Computed values

crystal  symmetry  case  method  on-site spring constant k_min of hafnium in the most compliant direction [eV/Å²]  Hf self-force constant in the principal direction of intermediate stiffness [eV/Å²]  largest eigenvalue of the on-site force-constant matrix of Hf [eV/Å²]
3C-SiC  No. 216  Hf substitutional on C (Hf_C), neutral, Hf relaxed off the site, like an interstitial beside a vacancy  DFT-r2SCAN  13.2  35.5  35.5